O vacancy near the interface of a HfO2 and SiO2 bilayer on Si(110), HfO2 outermost, 1.0 Å into the amorphous SiO2 from interface 2, the first interface of SiO2 with HfO2, at a site bonded to 2 Hf + 1 Si by TASK (remark: one site in one model; a metastable level in HSE06; includes a wider rearrangement of the stack; the same calculation in HSE06 missed its lab check) => thermodynamic transition level ε(+2/+1) relative to the Si valence band maximum 0.27 eV
a regular Si-Si bond with added Cl near the interface of SiO2 on Si(001) (model 2), 1.9 Å into the Si from interface 1 by TASK (remark: one site in one model; the passivant doesn't stay bonded at the defect; the defect moves or rebonds away from this site; includes a wider rearrangement of the stack; the same calculation in HSE06 missed its lab check) => thermodynamic transition level ε(+1/-1) relative to the Si valence band maximum 0.26 eV
interstitial H near the Si2N2O/Si(001) interface, on the a-Si2N2O side, 4.5 Å from interface 2, bonds: 1 N at charge +1, 2 Si at charge -1 by DFT-HSE06 (remark: one site in one model; one charge is only metastable; this method missed its lab check) => thermodynamic transition level ε(0/-1) relative to the Si valence band maximum -0.12 eV, distance of the (0/-1) trap level below EC of Si 1.25 eV, Et − Ev (0/-1), a-Si2N2O 1.50 eV, trap level (0/-1) below EC of a-Si2N2O 3.51 eV
silicon vacancy (V_Si) in the vicinity of the Si(001)-Si3N4 interface, 3.8 Å deep on the Si side of interface 2, 4 Si bonds at the site by DFT-HSE06 (remark: one site in one model; one charge is only metastable; includes a wider rearrangement of the stack; this method missed its lab check) => thermodynamic transition level ε(-1/-2) relative to the Si valence band maximum 1.27 eV, distance of the (-1/-2) trap level below EC of Si -0.14 eV, Et − Ev (-1/-2), a-Si3N4 2.67 eV, trap level (-1/-2) below EC of a-Si3N4 1.77 eV
silicon vacancy (V_Si) in the vicinity of the Si(001)-Si4O5N2 interface, 1.8 Å deep on the Si side of interface 2, 4 Si bonds at the site by DFT-HSE06 (remark: one site in one model; one charge is only metastable; includes a wider rearrangement of the stack; not converged with the cell's size; this method missed its lab check) => thermodynamic transition level ε(+2/+1) relative to the Si valence band maximum -0.13 eV, distance of the (+2/+1) trap level below EC of Si 1.26 eV, Et − Ev (+2/+1), a-Si4O5N2 2.07 eV, trap level (+2/+1) below EC of a-Si4O5N2 3.93 eV, thermodynamic transition level ε(+1/0) relative to the Si valence band maximum -0.17 eV, distance of the (+1/0) trap level below EC of Si 1.30 eV
an O vacancy near the interface of HfO2 on Si(001), 6.5 Å into the amorphous HfO2 from interface 1, the upper (001) face of Si against HfO2, at a site bonded to 3 Hf by HISS (remark: one site in one model; one charge is only metastable; the same calculation in HSE06 missed its lab check) => thermodynamic transition level ε(+1/0) relative to the Si valence band maximum 1.61 eV
a Si dangling bond (backed by three Si) with added Cl near the interface of Al2O3 on Si(001), 0.9 Å into the Si from interface 1, the upper (001) face of Si against Al2O3 by TASK (remark: one site in one model; one charge is only metastable; a lower structure may be missing; the passivant also bonds to other atoms; the passivant doesn't stay bonded at the defect; the defect moves or rebonds away from this site; the same calculation in HSE06 missed its lab check) => thermodynamic transition level ε(0/-2) relative to the Si valence band maximum 1.08 eV
H_i near the interfaces of the ZrO2/SiO2/Si(001) stack, interface 1 (upper (001) face of Si, against SiO2), 6.5 Å deep in Si, 2 bonded Si neighbours when charged +1, 1 when charged -1 by HISS (remark: one site in one model; its depth differs with its charge; the same calculation in HSE06 missed its lab check) => thermodynamic transition level ε(+1/-1) relative to the Si valence band maximum 1.07 eV